Pt5Co (C2/m) was studied in DFT (r2SCAN), where its modulus of hydrostatic compression equals 243 GPa.
Within r²SCAN+rVV10, C9H15CoNO7P2 (Cc) is found to have a computed smallest direct band-gap energy E_g,dir of 1.95 eV.
ordered Rb0.5K0.5S (P-62m) was studied in r²SCAN+rVV10, where its volume equals 31.9 A^3/atom.
Within DFT (r2SCAN), Fe5Zr2B4 (Fmmm) is found to have a ħω_p of 2.91 eV, an RMS Fermi velocity of 2.89 ×10⁵ m/s, a bulk resistivity × electron mean free path of 17.6 ×10⁻¹⁶ Ω m², a minimum plasma frequency of 2.63 eV, a plasma frequency along the direction where it is highest of 3.19 eV and a resistivity × MFP along the best axis of 15.3 ×10⁻¹⁶ Ω m².